Computed values

Formula, Symmetry, System, Theory, Remark, Result
orthorhombic Hf3Zr6N, "Cmc2_1, no. 36", -, r²SCAN+SOC, -, density of states N(E) averaged over approximately E_F ± 0.4 eV 0.740 states/eV per atom
IrRh3, -, "(111) slab, ~11 Å thick, outermost Ir replaced by Co", hybrid DFT (HSE06), -, computed E_gap 0.0 eV
tetragonal BaZn2Sb2(100), "P4/nmm, no. 129", t_film = 12.6 Å, hybrid DFT (HSE06), doubtful: it includes the strain energy of another functional's geometry, surface energy σ 0.4 J m⁻²
orthorhombic CaLaNiCu(010), "Amm2, no. 38", t_film = 7.9 Å, vdW-DF-cx, doubtful: it includes the strain energy of another functional's geometry, surface energy σ 1.3 J m⁻²
monoclinic TlCuTiTe3(010), "P2_1/m, no. 11", t_film = 7.8 Å, DFT (r2SCAN), -, average nearest-neighbor distance 2.670 Å; height difference between the highest and lowest nuclei in the film 6.812 Å; shortest interatomic distance 2.496 Å
monoclinic ScAlN2, "P2/m, no. 10", "neutral N-site vacancy (VN) (site 3 of 4), 32-site supercell, all Δμ = 0 relative to the elemental phases", r²SCAN+rVV10, -, formation energy 4.3 eV
orthorhombic Zr2SSe3, "Pmn2_1, no. 31", "nanosheet, 1-layer", rVV10, -, formation energy per atom -1.3 eV/atom
Ni3Cu2Ga, P-3m1, "Pt substituting for Cu, 1 in 12", DFT (r2SCAN), -, density of states N(E) averaged over approximately E_F ± 0.4 eV 0.522 states/eV per atom
monoclinic FeCo3Pt(010), "P2_1/m, no. 11", t_film = 7.2 Å, EAM (force field), -, surface energy σ 2.3 J m⁻²
monoclinic Ga8TeSe3S4, "Pm, no. 6", "P incorporated on the S sublattice (PS) (site 1 of 4), 1/8 substitution", r²SCAN+D3(BJ), -, substitutional energy 1.8 eV
monoclinic CoPdAs6, "C2/m, no. 12", "neutral interstitial O atom (O_i), 32 atoms/cell", DFT (PBEsol), doubtful, density of states N(E) averaged over approximately E_F ± 0.4 eV 0.364 states/eV per atom
MgHfO3, R-3, -, DFT (PBEsol), doubtful, electron band mass 2.00 m_e
rhombohedral Y3ScRu6Ni2, "R3m, no. 160", -, MACE-MPA-0 (machine-learned potential), -, average volume per atom 17 Å^3/atom
hexagonal ZrNb3N4, "P-6m2, no. 187", "neutral Nb-site vacancy (VNb) (site 1 of 2), 32 atoms/cell", TASK, -, density of states N(E) averaged over approximately E_F ± 0.4 eV 0.273 states/eV per atom
tetragonal MgBeSi2P4, "I-4, no. 82", "Pb incorporated on the Si sublattice (PbSi) (site 2 of 2), 1/10 substitution", hybrid DFT (HSE06), doubtful: it includes the strain energy of another functional's geometry, substitutional energy 1.3 eV
CoNi2Al2, -, "(10-11) slab, approximately 9 Å thick, indexed in the ordered unit cell, with Cu on the outermost Al sites", DFT (PBEsol), -, density of states N(E) averaged over approximately E_F ± 0.2 eV 1.004 states/eV per atom; spin polarisation in the vicinity of the Fermi level -25.83 %; maximum spin magnetic moment on a single atom 0.892 μB
SrScIn, P4/nmm, "(100) surface, 9.8 Å film", rMS-RPBEl, doubtful: it includes the strain energy of another functional's geometry, surface energy σ 0.8 J m⁻²
CsCdAs, -, "(100) slab, approximately 9 Å thick, indexed in the ordered unit cell, with Sb on the outermost As sites", DFT (PBEsol), -, computed minimum vertical band gap 0.358 eV
orthorhombic InGa2AlAs4, "Pmm2, no. 25", "neutral As on the In site (AsIn), 32-site supercell, all Δμ = 0 relative to the elemental phases", DFT (PBEsol), -, formation energy 1.6 eV
MnB, Cmcm, "Cr substituting for Mn, 1 in 12", PBEsol+DMFT, -, maximum long-time d-shell magnetic moment in the paramagnetic phase 1.330 μB; max. instantaneous d moment 2.276 μB
Mg3SnSTe2Se, Cm, -, hybrid DFT (HSE06), -, ρ_calc 4.709 g/cm3; average nearest-neighbor distance 2.729 Å; unit cell dimension a 13.48 Å; unit-cell edge length b 4.050 Å; c-axis length 7.298 Å; angle β between the conventional lattice vectors a and c 99.02 deg
monoclinic Ta5Ti3Si8, "Cm, no. 8", -, DFT (PBEsol), -, formation energy per atom -0.6 eV/atom
cubic MnNiSn(110), "F-43m, no. 216", t_film = 10.2 Å, DFT-LDA, -, work function Φ 4.3 eV
MgTe, F-43m, "Ga substituting for Mg, 1 in 16", mBJ, -, total magnetization of the cell 1 μB; maximum spin magnetic moment on a single atom 0.268 μB
orthorhombic RuSb(010), "Pnma, no. 62", t_film = 5.7 Å, DFT (r2SCAN), -, surface energy σ 1.7 J m⁻²
La2Y6Ag3Au, I4mm, -, SOGGA, -, average volume per atom 26 Å^3/atom
TaPd5Al4, P4/mmm, -, DFT (PBEsol), -, density of states N(E) averaged over approximately E_F ± 0.2 eV 0.441 states/eV per atom
WCr5, P-1, -, DFT (r2SCAN), -, unit cell dimension a 2.903 Å; unit-cell edge length b 4.796 Å; c-axis length 5.800 Å; ρ_calc 10.09 g/cm3; average nearest-neighbor distance 2.472 Å; average distance from W to its 14 nearest neighbors 2.697 Å
monoclinic MgCdZn6O8, "Pm, no. 6", "S incorporated on the O sublattice (SO) (site 5 of 8), 1/16 substitution", DFT (r2SCAN), -, substitutional energy 1.8 eV
HfZr3NbN5, Imm2, "(010) surface, 9.0 Å film", DFT-LDA, doubtful: it includes the strain energy of another functional's geometry, surface energy σ 1.8 J m⁻²
hexagonal Ca3PdIn3Sn2(10-10), "P-62m, no. 189", t_film = 13.1 Å, rev-vdW-DF2, -, computed E_gap 0.0 eV
MgPtAgGa, F-43m, -, HISS, doubtful, density of states N(E) averaged over approximately E_F ± 0.4 eV 0.268 states/eV per atom